DFT results

According to optB86b-vdW, Ca3ZnSn2 (P4/mmm) (remark: doubtful: it includes the strain energy of another functional's geometry) has a formation energy of -0.57 eV/atom. At the r2SCAN level, Be$_4$SiGe (R-3m) shows a formation energy of 0.24 eV/atom. At the SOGGA11 level, Sn$_2$SiGe$_3$ (Imm2) (remark: doubtful: it includes the strain energy of another functional's geometry) shows a formation energy of 0.08 eV/atom. According to SCAN, TiHf$_3$Se$_8$ (P1) (remark: doubtful: it includes the strain energy of another functional's geometry) has a formation energy of -1.25 eV/atom.